Calculated properties

Q: What does HSE03 give for the (010) surface of thenardite (Na2SO4) [Fddd] (9.8 Å film)?
A: The E_vac − E_CBM is 1.86 eV.

Q: What does WC give for the (001) surface of NaLuO2 [I41/amd] (10.1 Å film)?
A: The E_vac − E_CBM is 1.38 eV.